Simulation summary

We ran r2SCAN on ThNi2P2 (#129) and found that its magnetization M is 0.00 μ_B/atom. We ran classical Monte Carlo in a field (on HSE06's couplings and r²SCAN's moments) on ZnCr2Se4 (#227) and found that its peak isothermal entropy change per unit volume in a 5 T field is 26.5 mJ/(cm³ K) and its ΔS_max magnitude (0–5 T) is 4.8 J/(kg K). When CaMn2As2 (#164) (double counting: following, kelvin: 600) is calculated with r²SCAN+DMFT at 600 K, paramagnetic, the paramagnetic DMFT band gap is 1.4 eV, the DMFT long-time local moment along one axis in the paramagnetic state, maximum over sites is 4.60 μB and the max. local √⟨m_z²⟩ (DMFT) is 4.65 μB. We ran r2SCAN on the (010) surface of ordered In0.25Al0.75N (#8) and found that its E_vac − E_VBM is 5.59 eV. When the (100) surface of TiIrSi (#62) is calculated with r2SCAN, the E_surf is 2.38 J m-2. We ran r2SCAN on the (031) surface of ScTcGa (Imma) and found that its E_vac − EF is 3.77 eV. When the (-221) surface of MnFe4Ga (#2) is calculated with r2SCAN, the E_surf is 2.05 J m-2. When hexagonal YSi2 is calculated with derived from r²SCAN and from the RPA on formation and cohesion (on r²SCAN's orbitals), the discrepancy in energy of formation between the random-phase approximation and the exchange-correlation functional is 0.048 eV atom⁻¹. We ran r2SCAN on Mn5Co6Ge (#164) and found that its compression modulus is 208 GPa. When Ca5Se4S (Immm) is calculated with HSE06, the calculated VBM–CBM gap is 3.03 eV. We ran r²SCAN+rVV10 on KTcO4 (P21/c) and found that its elastic shear modulus is 6 GPa and its E-modulus is 17 GPa. We ran PBEsol on Ti2VIn (P4/mmm) and found that its average volume per atom is 16.6 Å3/atom.